Simulation summary

Sn5BiSb4 (I4/mmm) by PET-OMat-S (machine-learned potential) => VRH shear modulus G 20.82 GPa, Hill-averaged Young's modulus 54.90 GPa, single-crystal elastic constant C11 79.19 GPa, single-crystal elastic constant C12 56.56 GPa, single-crystal elastic constant C13 15.80 GPa, single-crystal elastic constant C33 119.1 GPa
MgInBi (Pnma) by DFT (r2SCAN) => DOS within ~0.4 eV of EF 0.216 states/eV per atom
MgLa2P2 (P4/mbm) by DFT (PBEsol) => lowest optical phonon frequency at Γ (imaginary shown as negative) 82.48 cm-1
Hg3As2Cl2 (P-1) by r2SCAN+D3(BJ) => theoretical width of the largest electronic gap close to EF 1.098 eV, theoretical HOMO-LUMO gap 1.098 eV